DFT results

YZn3InO6 (space group R3m) | r2SCAN-L | computed band gap 1.02 eV
LiLu2RuO6 (space group P21/c), -0.8% uniaxial strain along [010] | HISS | computed band gap 3.21 eV
Cd3GeN (space group Pm-3m) | r2SCAN+SOC | computed band gap 0.00 eV
TaNiAl (space group P-6m2), in the unit cell of TaNiGa | HSE06 hybrid DFT | computed band gap 0.00 eV
Na3TlI4 (space group Cmmm) | DD-r2SCANH | computed band gap 4.97 eV
Zr2Nb2Pd (space group I4/mmm) | HSE06 hybrid DFT | computed band gap 0.00 eV
Ta4NiAl (space group I422) | r2SCAN+rVV10 | computed band gap 0.00 eV
Y2O2Se (space group P-3m1) | HSE06 hybrid DFT | computed band gap 3.18 eV
ordered CuIn0.5Ga0.5Se2 (space group I-4), +2% [110] uniaxial strain | r2SCAN+D3(BJ)-ATM | computed band gap 0.32 eV
Hf3Pd (space group P4/mmm) | HSE12 | computed band gap 0.00 eV
diindium selenide (In2Se) (space group C2/m) | HSEsol | computed band gap 0.00 eV
Lu2ZrRh (space group P4/mmm), in the unit cell of Hf2ZrRh | HSE06 hybrid DFT | computed band gap 0.00 eV
Sc2CSb (space group P63/mmc) | AM05 | computed band gap 0.00 eV
layered hexagonal MgMoN2, biaxial ε_∥ = +4.5%, (10-10) plane | PBEsol+DMFT | computed band gap 1.04 eV
MgZn2S2Se (space group P3m1), +1% biaxial strain in the (0001) plane, other dimensions held | DFT (PBEsol) | computed band gap 1.67 eV
NiIn2 (space group Fm-3m) | SCAN | computed band gap 0.00 eV